Simulation summary

Compound & Space group & Case & Functional & Surface energy [J/m²] \\
\hline
Lu2HfSnS6(2-1-13) & R3 & - & r2SCAN+rVV10 & 0.68 \\
Ba2InBi2F & P212121 & (001) surface & r2SCAN+rVV10 & 0.65 \\